HSEsol run on CsI (caesium iodide), (110) slab, ~11 Å thick, outermost Cs replaced by Tl finished: conduction band minimum below the vacuum level = 2.87 eV
DFT (PBE) run on BS3Sc (100) surface in I-4m2, t_film = 6.8 Å finished: conduction band minimum below the vacuum level = 5.87 eV
DFT (PBE) run on t-hafnium(IV) oxide (100) surface, t_film = 3.6 Å finished: conduction band minimum below the vacuum level = 2.26 eV [experiment: HfO2 (phase not stated): electron affinity 2.7 eV]
DFT (PBE) run on ferroelectric orthorhombic zirconium(IV) oxide (100) surface, t_film = 10.6 Å finished: conduction band minimum below the vacuum level = 3.33 eV [experiment: ZrO2 (phase not stated): electron affinity 2.4 eV]
PBE0@PBE run on BiSbSe2Te in R3m, freestanding sheet, 1 ML finished: conduction band minimum below the vacuum level = 4.22 eV
DFT (PBE) run on alpha-quartz beryllium difluoride (0001) surface, t_film = 8.8 Å finished: conduction band minimum below the vacuum level = 2.79 eV
PBE+D4 run on LiAlS2 (lithium aluminum disulfide) in R3m, (11-20) facet, t_film = 9.5 Å finished: conduction band minimum below the vacuum level = 3.79 eV
DFT-LDA run on BiSSe2Y in R3m, freestanding sheet, N = 2 layers (remark: doubtful) finished: conduction band minimum below the vacuum level = 4.23 eV
DFT (PBE) run on Ge3Si2Sn (010) surface in Cm, slab thickness 6.1 Å, H-passivated finished: conduction band minimum below the vacuum level = 2.96 eV
HSE06 hybrid DFT run on 2H-carborundum (10-10) surface in P6_3mc, slab thickness 16.0 Å, H-passivated finished: conduction band minimum below the vacuum level = 2.05 eV
DFT (PBE) run on GaN, (110) film, about 10 Å thick finished: conduction band minimum below the vacuum level = 3.96 eV
revPBE+D3 run on CdTe (cadmium(II) telluride), (110) facet, t_film = 6.9 Å finished: conduction band minimum below the vacuum level = 3.43 eV [experiment: CdTe (zinc blende, F-43m): electron affinity 4.28 eV (300 K)]
HSE06@PBE run on BiSbTe3 in R3m, sheet, 2 layers (remark: doubtful) finished: conduction band minimum below the vacuum level = 4.12 eV
DFT (PBEsol) run on BiSb3S3Te3, neutral S-on-Te antisite (site 1 of 3) in a sheet, 20-atom cell (remark: doubtful) finished: conduction band minimum below the vacuum level = 4.92 eV
r2SCAN meta-GGA run on rock-salt LiCl in Fm-3m, (110) surface, 3.6 Å film finished: conduction band minimum below the vacuum level = 1.32 eV
DFT (PBE) run on NbO5Ta (100) surface in Pmn2_1, t_film = 7.7 Å finished: conduction band minimum below the vacuum level = 4.02 eV
DFT (PBE) run on B1 caesium chloride (110) surface, t_film = 9.7 Å finished: conduction band minimum below the vacuum level = 1.20 eV
rev-vdW-DF2 run on GeSe6Sn2 in P-31m, freestanding sheet, 1 ML finished: conduction band minimum below the vacuum level = 5.65 eV
revPBE run on Bi3SbSe3Te3, neutral Te vacancy (V_{Te}) (next to 3 Bi) in a sheet, 20 atoms per supercell (remark: doubtful) finished: conduction band minimum below the vacuum level = 4.53 eV
DFT-LDA run on GaAs (gallium monoarsenide), (110) facet, t_film = 12.2 Å finished: conduction band minimum below the vacuum level = 4.32 eV [experiment: electron affinity 4.07 eV (single crystal, (110) face, photoelectric threshold minus gap)]
rev-vdW-DF2 run on GeSe2Sn in Pmc2_1, freestanding sheet, N = 4 layers (remark: doubtful) finished: conduction band minimum below the vacuum level = 4.76 eV
DFT (PBE) run on GeSi (11-20) surface in P3m1, slab thickness 5.9 Å, H-passivated finished: conduction band minimum below the vacuum level = 3.20 eV
HSE06@PBE run on ZnI2 (zinc(II) iodide) in P4_2/nmc, freestanding sheet, N = 2 layers finished: conduction band minimum below the vacuum level = 3.02 eV
r2SCAN+D3(BJ) run on Al3GaSb4 (11-20) surface in R3m, t_film = 10.9 Å finished: conduction band minimum below the vacuum level = 4.27 eV